| Crystal | System | Method | Remark | Quadrupole coupling C_Q of ¹⁷O [MHz] |
|---|---|---|---|---|
| low-density a-InGaZnO4 (ρ = 4.75 g/cm³) | O atom (bonded to 2 Ga and 1 Zn at 1.83 to 1.95 Å), pristine structure from quench run 8 | HSE06 on r2SCAN geometries | such values missed their lab check; a learned potential made the glass; the sign means little, as η is near 1 | -5.29 |